Computed values

PET-OMAD-S (machine-learned potential) predicts that SrLaCuO₄ (Cmmm) (-0.8% equibiaxial strain in (001)) has an average volume per atom of 13.0 Å3/atom.